Task: estimate the r2SCAN meta-GGA result for the (001) facet of beta-sodium aluminum hexafluoride [Immm, no. 71] (NaF-terminated, with NaAlF4 beneath).
Answer: outward relaxation of surface Na atoms relative to the slab center -0.43 Å and outward relaxation of surface F atoms relative to the slab center -0.03 Å

Q: What does r²SCAN+rVV10 give for the (010) facet of monoclinic Cu(BF4)2 (cupric fluoborate) [C2/m, no. 12] (terminated by 2 F, with CuB2F4 beneath)?
A: The atom-projected moment m of the Cu atoms closest to the surface is 0.77 μB.

Q: What does HSE06 hybrid DFT give for the (110) facet of orthorhombic Rb4Mg3H10 [Cmce, no. 64] (Rb-terminated, with MgH2 beneath, from the bulk band edges)?
A: The electron affinity is 0.50 eV.

Q: What does HSE06 hybrid DFT give for the (110) facet of Aurivillius-phase BBN (terminated by half a layer of O, with BaBi2Nb2O3 beneath, from the bulk band edges)?
A: The ionization potential is 7.19 eV.

Task: estimate the r²SCAN with HSE06 band edges result for rhombohedral KTlO2 [R-3m, no. 166].
Answer: p-type Fermi-level pinning energy relative to the valence band maximum 1.02 eV and n-type pinning energy below the conduction band minimum -0.89 eV

Task: estimate the r2SCAN meta-GGA result for the (10-10) facet of hexagonal Mg3In [P63/mmc, no. 194] (terminated by 2 Mg, with MgIn beneath).
Answer: surface formation energy 0.63 J/m^2

Q: What does r2SCAN meta-GGA give for the (010) facet of triclinic Bi3O5 [P-1, no. 2] (Bi-terminated, with Bi, O and 2 O beneath)?
A: The surface formation energy is 0.38 J/m^2.

Task: estimate the r2SCAN meta-GGA result for the (110) facet of orthorhombic CuHg2InS4 [Pmn21, no. 31] (CuS-terminated, with HgS beneath).
Answer: surface formation energy 0.23 J/m^2

Q: What does r²SCAN with HSE06 band edges give for Ga on Mg's site in AgMg2GaS4 [I-42m] (in the growth that favours it most)?
A: The formation energy (charge +1, Fermi level at VBM) is -1.45 eV and the formation energy (charge -1, Fermi level at VBM) is 4.34 eV.

Task: estimate the r²SCAN with HSE06 band edges result for cerium substituting for silicon (Ce_Si) in β-trisilicon tetranitride (remark: further charges may be stable).
Answer: number of unpaired electrons in the +1 charge state 1, number of unpaired electrons in the 0 charge state 0.00, number of unpaired electrons in the -1 charge state 1 and number of unpaired electrons in the -2 charge state 2

Q: What does r²SCAN with HSE06 band edges give for a strontium monovacancy (V_Sr) in perovskite strontium tin oxide [Pnma, no. 62]?
A: The emission linewidth at 300 K for electron capture by the -1 charge state is 0.61 eV.

Q: What does r²SCAN+rVV10 give for the (0001) facet of rhombohedral Ca3Bi2Te6 [R-3m, no. 166] (Te-terminated, with Bi beneath, from the bulk band edges)?
A: The ionization potential is 5.26 eV.

Task: estimate the r²SCAN+rVV10 with HSE06 band edges result for nitrogen substituting for selenium (N_Se) in monoclinic indium(II) selenide [C2/m, no. 12] (in the growth that favours it most).
Answer: formation energy (charge +2, Fermi level at VBM) 3.11 eV, formation energy (charge +1, Fermi level at VBM) 3.00 eV, formation energy (charge 0, Fermi level at VBM) 2.85 eV and formation energy (charge -1, Fermi level at VBM) 3.17 eV

Q: What does r2SCAN meta-GGA give for the (001) facet of chiolite (Na5Al3F14) (terminated by half a layer of Na, with F beneath, from the bulk band edges)?
A: The electron affinity is -1.29 eV.

Q: What does r²SCAN+rVV10 give for the (10-1) facet of triclinic C16H26Cu2N4O12 [P-1, no. 2] (terminated by H (out of CH3O2), with H (out of H2O), CH (out of CH2O), H, C, H, 2 H, H, O, HO (out of CH2O), C, HO (out of H2O), C3N, CH2O2 (out of CH3O2) and O beneath)?
A: The surface formation energy is 0.18 J/m^2.

Q: What does r2SCAN meta-GGA give for a neutral nickel monovacancy (V_Ni) in rhombohedral YNiAl4Ge2 [R-3m, no. 166] (Ni-rich)?
A: The formation energy is 2.89 eV.

Task: estimate the r²SCAN on a learned potential's paths result for interstitial nickel diffusion in tetragonal Ni7ZnAs2 [I4/mmm, no. 139] (path: the easiest that leads in all three directions).
Answer: E_m (3D) 3.63 eV

Q: What does HSE06 hybrid DFT give for a vacancy of Si next to interstitial Li in diamond cubic Si [Fd-3m] (remark: the atom fills the vacancy; the host may rearrange around v_Si(-2))?
A: The complex binding energy (Fermi energy at the conduction band edge, positive = bound) is 1.51 eV.

Task: estimate the HSE06 hybrid DFT result for the (010) facet of orthorhombic Ba2In2O5 (barium indium oxide) [Pmm2, no. 25] (terminated by half a layer of InO, with O beneath, from the bulk band edges).
Answer: ionization potential 4.17 eV

Q: What does r²SCAN+U give for the (100) surface of ZnNiP4O12 [C2/c] (ending in O (out of PO) over half a plane of Ni, O, P (out of PO) and O, from the bulk band edges)?
A: The electron affinity is 4.12 eV.

Q: What does r²SCAN+rVV10 give for monoclinic Sn2P2S6 (tin hexathiohypodiphosphate) [C2/m, no. 12]?
A: The calculated bandgap is 1.21 eV.

Task: estimate the r²SCAN+rVV10 with HSE06 band edges result for magnesium substituting for aluminum (Mg_Al) in monoclinic Sr2AlGeP [P21/m, no. 11] (in the growth that favours it most).
Answer: formation energy (charge 0, Fermi level at VBM) 1.10 eV and formation energy (charge -1, Fermi level at VBM) 1.11 eV

Q: What does r²SCAN with HSE06 band edges give for holmium substituting for calcium (Ho_Ca) in orthorhombic SrCa3Ge2 [Pmc21, no. 26] (site 2a at 0 0.33 0.37, in the growth that favours it most)?
A: The formation energy (E_F = E_g/2) is -0.07 eV.

Task: estimate the r2SCAN meta-GGA result for the (11-1) facet of monoclinic ScRe2O6 [P21/c, no. 14] (O-terminated, with 2 O beneath).
Answer: surface formation energy 1.49 J/m^2

Task: estimate the r2SCAN meta-GGA result for the (001) surface of CaRuZn [Imma] (ending in Ca over 2 Ru).
Answer: work function Φ 2.56 eV

Q: What does r²SCAN+rVV10 give for the (010) facet of orthorhombic CsCuS4 [P212121, no. 19] (S-terminated, with S (out of CsS), Cs (out of CsS) and CuS beneath)?
A: The energy of occupied surface states above the valence band maximum is 0.63 eV, the bulk CBM minus lowest unoccupied surface-state energy is 0.17 eV and the half the trace of the surface stress tensor (tensile positive) is 0.0 N/m.

Task: estimate the HSE06 hybrid DFT result for a nitrogen monovacancy (V_N) in rhombohedral ThNF (thorium nitride fluoride) [R-3m, no. 166].
Answer: (3+/2+) level relative to the valence band maximum 0.99 eV and (3+/2+) level's depth below the conduction band minimum 2.30 eV

Q: What does HSE06 hybrid DFT give for a native sulfur interstitial (S_i) in tetragonal silver gallium disulfide?
A: The (+/0) level relative to the valence band maximum is 0.42 eV and the donor ionization energy (+/0) is 1.83 eV.

Q: What does HSE06 hybrid DFT give for F on Se's site in RhSbSe [P213] (remark: further charges may be stable)?
A: The (+/0) level relative to the valence band maximum is 1.14 eV and the donor ionization energy (+/0) is 0.05 eV.

Q: What does HSE06 hybrid DFT give for Ce on Zn's site in ZnGa2O4 [Imma] (remark: further charges may be stable)?
A: The (2+/+) level relative to the valence band maximum is 2.27 eV and the (2+/+) level's depth below the conduction band minimum is 1.09 eV.

Task: estimate the r2SCAN meta-GGA result for hexagonal Tb2Co2I [P63/mmc, no. 194].
Answer: shortest Co–Co bond length 2.31 Å, shortest Tb–Co bond length 2.87 Å and shortest Tb–I bond length 3.37 Å

Task: estimate the DD-RSH-CAM result for interstitial As in 2H-WSe2 [P63/mmc].
Answer: (2+/0) level relative to the valence band maximum 0.12 eV, (2+/0) level's depth below the conduction band minimum 1.39 eV, acceptor ionization energy (0/-) 0.52 eV and (0/-) level's depth below the conduction band minimum 0.99 eV